DFT results

rev-vdW-DF2 run on Si(100)-(2×1) with 0.5 ML OH and 0.5 ML H (one of each on every dimer, OH all on one side of the row), band of the O-H stretch of OH bonded to Si (one mode per cell) at the reacting site before the step O-H* + SiMe3(NMe2) → O-SiMe3* + HNMe2, 1.2 nm² surface cell finished: harmonic wavenumber = 3651 cm-1
LAK on r2SCAN geometries run on amorphous phase of In-Ga-Zn-O with 1:1:2 cation stoichiometry, In atom (neighbours O at 2.08, 2.09, 2.11, 2.24 and 2.28 Å; nearest metal Zn at 3.07 Å; 4.08 Å from the defect) at interstitial H (charge 0; as H on metal; nearest metals Zn at 1.6 Å, Zn at 2.1 Å, Zn at 2.8 Å, Zn at 3.2 Å and In at 3.3 Å) (remark: a learned potential made the glass; the structure isn't a minimum in HSE06; the isotropic part lacks core polarization; this form is never the stable one in HSE06) finished: A_iso(¹¹⁵In) = -25.2 MHz, ¹¹⁵In A-tensor principal value (smallest by absolute value) = -23.2 MHz, intermediate-magnitude principal value of the ¹¹⁵In hyperfine tensor = -25.9 MHz, ¹¹⁵In hyperfine interaction along the principal axis of strongest coupling = -26.6 MHz
LDA run on polar orthorhombic (Pca21) HfO2 with Si on 6.25% of the cation sites, with the dopants filling adjacent cation planes in turn, normal to the polar phase's c axis, stress-free, Hf30Si2O64 cell, uniform polarization reversal with oxygen crossing the cation planes, through Pbcm (remark: the same calculation in r2SCAN+rVV10 missed its lab check; real films switch at far lower fields) finished: intrinsic coercive field from the maximum slope of the switching path, forward = 26.0 MV/cm, backward-switching intrinsic E_c, from the steepest gradient of the energy–polarization path = 26.1 MV/cm
r²SCAN run on C (carbon) [No. 227], [210] tensile deformation with full transverse and shear relaxation finished: interatomic distance for the most elongated C–C neighbor pair under 0% tensile strain = 1.541 Å, interatomic distance for the most elongated C–C neighbor pair under 1% tensile strain = 1.549 Å, interatomic distance for the most elongated C–C neighbor pair under 2.5% tensile strain = 1.562 Å, interatomic distance for the most elongated C–C neighbor pair under 5% tensile strain = 1.585 Å, interatomic distance for the most elongated C–C neighbor pair under 7.5% tensile strain = 1.609 Å, interatomic distance for the most elongated C–C neighbor pair under 10% tensile strain = 1.635 Å
LC-ωPBE-D3(BJ)/SMD//B3LYP-D4 run on breaking of the Si-O bond in a cluster model of SiO₂, SiF₃-OSi(OH)F₂, on reaction with OH⁻ in the aqueous phase, plus 3 explicit H2O, etchant conc. 1 M, proceeding associatively (remark: this method missed its lab check) finished: overall free-energy barrier ΔG‡ (25 °C, largest climb from the reactants or any earlier minimum) = 59.0 kJ mol⁻¹, log10 of the Eyring rate constant per bond (s⁻¹) at 25 °C and 1 M etchant = 2.5
detailed balance with unit sticking on rev-vdW-DF2 run on CH₃C(CH₂)OH on Al/Co-terminated CoAl(110) (remark: this method missed its lab check on binding energies) finished: log10 of the desorption rate constant in s⁻¹ at 200 °C = 1.9, log10 of the desorption rate constant in s⁻¹ at 300 °C = 4.8, log10 of the desorption rate constant in s⁻¹ at 400 °C = 6.8
DD-PBE0 run on hydrogen interstitial (H_i) in a-In-Ga-Zn-O with In:Ga:Zn = 1:3:2, sample-averaged, E_F = CBM, ½H₂ reference (remark: a learned potential made the glass; the activation energy is too high, to judge by measurements) finished: formation plus migration energy for long-range diffusion, from the lowest-energy site, charge state +1 = 1.15 eV
HSE run on missing O atom with S added, near the boundary of amorphous SiO₂ on amorphous InGaZnO₄ (model 2), d_int = 5.7 Å (in a-SiO₂, from interface #1) (remark: one site in one model) finished: net magnetic moment (spin only) in charge state +1 = 1 μ_B, minimum bond length at the S atom (S–Si bond), charge state +1 = 2.196 Å, IAO charge on the sulfur atom (q = +1) = 0.00 e, Hirshfeld spin on the main spin-bearing atom, S, q = +1 = 0.73 μ_B
r2SCAN on r2SCAN+rVV10 geometries run on a-InGaZnO₄ (6.9 OH/nm²), adsorbed product of the step O-GaMe2* + H2O → O-GaMe(OH)* + CH4 (earlier: GaMe3 binds at O-H and loses Me as CH4), θ = 0.86 nm⁻² (remark: one small patch, and a learned potential made the glass; the surface is metastable, as it has a lower form; the product may have lower forms) finished: change in the vacuum energy level from the adsorbate-free to the adsorbate-covered surface = -0.31 eV
r2SCAN-D4/SMD//B3LYP-D4 run on H₃O⁺-promoted hydrolysis of the Si–Cl bond of SiH₃-Cl in aqueous acid, plus 3 explicit H2O, etchant conc. 1 M, proceeding associatively (remark: this method missed its lab check; no saddle was found, so a constrained structure stands in for it; probably too high, as the hydronium must stay beside the bond) finished: Gibbs free energy of the first transition state (Si-O bond formation) relative to the separated reactants at 25 °C = 52.0 kJ mol⁻¹
r2SCAN+rVV10 run on monolayer SnSe (SnS type), second-lowest form kept from a search in a 2×2 cell, on the polar form's lattice, space group Cmm2 (remark: not checked against measurements; only roughly relaxed, and may have returned to the polar or another known form) finished: E_tot w.r.t. the polar form = 52.00 meV per 4-atom cell, magnitude of the electrostatic potential step across it = 0.01 V, thickness measured from the bottom atomic plane to the top atomic plane = 2.84 Å
r2SCAN on HSE06 geometries run on alpha-quartz silicon dioxide [No. 154], Mg_Si–N_O, charge +1, spin 1, about C1 symmetry, nucleus: Mg with 4 O at 1.84 to 2.19 Å, part of the defect, 3.49 Å from the atom with the most spin finished: magnesium-25 quadrupole coupling constant eQV_zz/h = 22.3 MHz, net unpaired spin inside the atomic Voronoi polyhedron = 0.000 electrons
transition-state theory on HSE06-D3(BJ)//r2SCAN+rVV10 run on a-HfO₂ (6.7 OH/nm²), reaction O-H* + Ru(tmm)(CO)3 → O-Ru(CO)3(tmm·H)* (Ru(tmm)(CO)3 = tricarbonyl(trimethylenemethane)ruthenium) at a full inhibitor layer of (dimethylamino)trimethylsilane (bound by SiMe3(NMe2) + H* → SiC3H9* + C2H7N; 2.5 per nm²), less one molecule per cell,, in-plane cell area 1.19 nm², pressure of the gas 10 Pa (remark: not checked against measurements; one patch of a glass that a learned potential made; the product can fall back, so it assumes a further step that takes 1 s; with estimated vibrations) finished: common logarithm of the net per-site reaction rate in s⁻¹ at 150 °C, competition from other reactions ignored = -16.2, common logarithm of the net per-site reaction rate in s⁻¹ at 250 °C, competition from other reactions ignored = -14.5, common logarithm of the net per-site reaction rate in s⁻¹ at 350 °C, competition from other reactions ignored = -14.5
rev-vdW-DF2//r2SCAN+rVV10 run on fluorinated beta-Ga₂O₃(010), 11.6 F/nm², reaction Ga(acac)2* + F* → Ga vacancy + GaF(acac)2(g) at a top Ga atom (originally bonded to 3 F and 2 O), 1.37 nm² supercell (remark: not checked against measurements; a state may be metastable; the surface is metastable, as it has a lower form) finished: etch product desorption energy = 4.07 eV
r2SCAN+rVV10 run on Ge(100)-(2×1) with 0.5 ML OH and 0.5 ML H (one of each on every dimer, OH all on one side of the row), band of the O-H stretch of weakly hydrogen-bonded OH bonded to Ge (2 modes per cell) at the reacting site after the step O-H* + SiMe3(NMe2) → O-SiMe3* + HNMe2, 1.3 nm² surface cell (remark: not checked against measurements; this method's intensities are noisy on Si and Ge, and weak ones by twofold or more; the product may have lower forms) finished: absolute IR intensity A per cell (E-field perpendicular to the surface) = 16 km/mol
HSE06 on r2SCAN+rVV10 geometries run on layered hexagonal (held flat) AlN with Zn on 16.7% of the cation sites and Zr on 16.7% of the cation sites, stress-free, one quasi-random Al32Zn8Zr8N48 cell (remark: not checked against measurements) finished: valence band offset relative to the wurtzite phase (anion-aligned) = 0.78 eV, shift of the conduction band minimum from its wurtzite-phase value, referenced to the anions = -0.56 eV